Simulation summary

Calculations on AgScSnSeS2 in Cmcm with r²SCAN yield a bulk modulus of 43 GPa.

With r²SCAN, we obtain for rhombohedral Ge1 Pt3 Sc4 in No. 166 a bulk modulus of 133 GPa.

Calculations on tetragonal Mn1 Mo1 Rh6 in No. 123 with r²SCAN yield a bulk modulus of 255 GPa.

With r²SCAN, we obtain for rhombohedral N4 Ti1 Zr3 in No. 166 a bulk modulus of 266 GPa.

With r²SCAN, we obtain for orthorhombic N2 Ta1 Y1 in No. 62 a bulk modulus of 231 GPa.

Calculations on orthorhombic Al1 Au1 Eu1 in No. 62 with r²SCAN yield a bulk modulus of 72 GPa.

With r²SCAN, we obtain for monoclinic Mg3 Pt1 Sr1 in No. 11 a bulk modulus of 38 GPa.

Calculations on monoclinic Ni2 Pd6 V1 in No. 12 with r²SCAN yield a bulk modulus of 177 GPa.